First-principles data

Li6SbAs (No. 141) by r2SCANh → E_f -0.78 eV per atom
Na6BiH2Br (No. 123) by r2SCAN+rVV10 → E_f -0.61 eV per atom
Ba2Mn4GeP3 (No. 123) by r²SCAN → E_f -0.88 eV per atom
Ba2CrRuO6 (No. 164) by r2SCAN+U → E_f -2.40 eV per atom
NiMn2VO6 (No. 1) by r2SCAN+U+rVV10 → E_f -1.97 eV per atom
Ni3(SeO3)3·H2O (No. 2) by r2SCAN+U → E_f -1.10 eV per atom
NiRe2O8 (C2/m) by r2SCAN+U+rVV10 → E_f -1.70 eV per atom
AuZn2AlPo4 (I-4) by r2SCAN+rVV10 → E_f -0.15 eV per atom